DFT results

* CrSi₂ [#180], C40-type structure, tensile axis [101̄0], uniaxial stress state: PBEsol (remark: not checked against measurements) engineering tensile strain at the peak stress 15 %